First-principles data

According to r2SCAN meta-GGA, tetragonal BaCu₂ (space group I4₁/amd, No. 141) has an average Ba Bader charge of 1.18 e and an average Cu Bader charge of -0.59 e. At the r2SCAN+rVV10 shifted to the HSE06 gap level, In2H2Te2SO11 (space group C2/c) shows a photon energy at which the direct absorption coefficient reaches 1 μm⁻¹ of 5.26 eV, a theoretical optical absorption onset relative to Eg of 0.15 eV, a photon energy at which the direct absorption coefficient reaches 10 μm⁻¹ of 5.70 eV, an α_direct at λ = 589 nm of 0.00 per μm and a theoretical maximum power conversion efficiency of a 0.5 μm thick solar cell from direct absorption of 0.0 %. According to r2SCAN+U, MgMn2(PO4)2 (space group C2/c) has an electron band mass of 0.52 m_e. At the r2SCAN meta-GGA level, orthorhombic CuPd₃ (space group Imm2, No. 44) shows a magnetization of 0.14 T and a Fermi-level spin polarization of -41 %. According to GW (G₀W₀@r2SCAN), monoclinic N₂S₃Y₄ (space group C2/m, No. 12) has a theoretical energy gap of 2.69 eV. According to r2SCAN meta-GGA, hexagonal NiSbZr (space group P6̄m2, No. 187) has a DOS at the Fermi level of 0.75 per eV per atom. According to r2SCAN meta-GGA, monoclinic Mn₁₀N₈Ni (space group C2/m, No. 12) has a dNN(Mn–N) of 1.97 angstrom and a dNN(Ni–N) of 2.05 angstrom. At the r2SCAN meta-GGA level, rhombohedral Fe₉Ga₈Sc₂ (space group R3̄m, No. 166) shows a mean Sc Bader volume of 11.3 Å^3, a mean Fe Bader volume of 13.1 Å^3 and a mean Ga Bader volume of 16.2 Å^3. At the r2SCAN meta-GGA level, rhombohedral Na₂Nb₄O₁₁ (space group R3̄c, No. 167) shows a mean Na Bader volume of 9.3 Å^3, a mean Nb Bader volume of 8.8 Å^3 and a mean O Bader volume of 13.8 Å^3. At the HSE06 hybrid DFT level, tetragonal BiIn₂Sb (space group P4̄m2, No. 115) shows a theoretical energy gap of 0.00 eV. At the r2SCAN meta-GGA level, monoclinic LiO₄RbZn₃ (space group Cm, No. 8) shows a principal EFG component Vzz at the Rb site of 1.20 ×10²¹ V/m², a quadrupole asymmetry parameter for rubidium of 0.35, a Rb NQCC (absolute value) of 3.86 MHz, a highest-frequency Rb NQR line of 1.97 MHz, a principal EFG component Vzz at the Li site of 0.29 ×10²¹ V/m² and a quadrupole asymmetry parameter for lithium of 0.44. At the r2SCAN meta-GGA level, trigonal AlCrV (space group P3m1, No. 156) shows a V-3d N(EF) per eV per V atom of 0.58, a Cr-3d N(EF) per eV per Cr atom of 0.44 and an Al-3p N(EF) per eV per Al atom of 0.085. According to r2SCAN+rVV10 shifted to the HSE06 gap, rhombohedral Br₉Cs₃Er₂ (space group R3̄c, No. 167) has a RI (long-wavelength limit) of 1.81, a high-frequency dielectric constant ε∞ of 3.27, a RI at 589 nm of 1.84, a long-wavelength refractive-index anisotropy of 0.018, a Δn at 589 nm of 0.020 and a constringence of 33. At the r2SCAN+rVV10 level, monoclinic BeBr₆Li₄ (space group Cc, No. 9) shows a dNN(Be–Br) of 2.16 angstrom and a dNN(Li–Br) of 2.55 angstrom. According to r2SCAN meta-GGA, tetragonal AsLaNiPdSb (space group P4/nmm, No. 129) has a formation energy per atom of -0.97 eV per atom. At the r2SCAN meta-GGA level, rhombohedral Cu₈In₃Zn (space group R3m, No. 160) shows a Cu 3d orbital occupancy per atom of 9.8, a mean energy of the filled copper 3d states measured from the Fermi level of -3.03 eV, a Zn 3d orbital occupancy per atom of 10, a mean energy of the filled zinc 3d states measured from the Fermi level of -7.51 eV, an In 5s orbital occupancy per atom of 1.3 and a mean energy of the filled indium 5s states measured from the Fermi level of -5.87 eV.